Calculated properties

## orthorhombic Ag₃In₃SbSn (space group Pmm2), +2.4% [010] uniaxial strain
PBE+D3 results
density of states within about 0.2 eV of the Fermi level: 0.378 states/eV per atom

## tetragonal Ba₂Sb (space group I4/mmm), sheared by +3.6% between the [110] and [001] axes
DFT-PBE results
density of states within about 0.2 eV of the Fermi level: 0.601 states/eV per atom
energy relative to the unstrained cell: 2.023 meV/atom
shear stress: 0.419 GPa

## tetragonal ordered GaP₀.₅Sb₀.₅ (space group P4/mmm), with the lattice vectors of In₂PSb
WC results
density of states within about 0.2 eV of the Fermi level: 0.670 states/eV per atom
mean Fermi velocity: 7.129 10⁵ m/s

## delta′-dititanium nitride, ε_biax = -1.5% in the (100) plane
DFT (LDA) results
density of states within about 0.2 eV of the Fermi level: 0.446 states/eV per atom

## orthorhombic HgLa₂PbSi₂ (space group Imm2), +1.5% [100] uniaxial strain
DFT-r2SCAN results
density of states within about 0.2 eV of the Fermi level: 0.327 states/eV per atom

## AgCu2Sn (space group F-43m)
DFT (LDA) results
density of states within about 0.2 eV of the Fermi level: 0.216 states/eV per atom
mean Fermi velocity: 12.18 10⁵ m/s

## NbS₂Se₂Ta, isolated sheet
DFT-r2SCAN results
density of states within about 0.2 eV of the Fermi level: 0.477 states/eV per atom

## InBNP (space group P3m1)
optB88-vdW results
density of states within about 0.2 eV of the Fermi level: 0.201 states/eV per atom
mean Fermi velocity: 9.470 10⁵ m/s